DFT results

1. near-interface O vacancy in HfO₂/Ge(001), 1.2 Å into the amorphous HfO2 from interface 1, the upper (001) face of Ge against HfO2, at a site bonded to 1 Ge + 1 Hf, Fermi level at the VBM of Ge, against O2 molecules: HSE06 hybrid DFT (remark: one site in one model; not converged with the cell's size; not checked against measurements) formation energy (charge +1) 2.40 eV
2. O(ads) on Ru(0001) with an existing C₂H₅ coverage of 4.9 nm⁻², 1.02 nm² cell: rev-vdW-DF2 (remark: this method missed its lab check on clean surfaces; the layer has a lower arrangement that the search missed; the search may have missed a lower arrangement of the layer) formation energy (against H2O(g) and H2(g)) -0.70 eV, change in adsorption energy from the clean surface (positive if weaker) -0.07 eV
3. adsorbed CF₂C(O)CC(CF₃)O on Rh(100): RPBE//rev-vdW-DF2 (remark: the same calculation in rev-vdW-DF2 missed its lab check) formation energy (against H2O(g), CH4(g), HF(g) and H2(g)) 11.51 eV
4. interstitial O in a non-crystalline In-Ga-Zn mixed oxide (In:Ga:Zn = 1:2:1 by moles of metal), at a site where it rests at charge 0 as a peroxide ion, with O bonded to In at 2.11 Å, Zn at 2.11 Å, and O bonded to Ga at 1.85 Å, In at 2.32 Å, Fermi level at the conduction band minimum, against ½O2: HSE06 (relaxed in HSE06) (remark: a learned potential made the glass; not checked against measurements, and a related check on crystals missed; one site in one model) formation energy (charge -1) -0.02 eV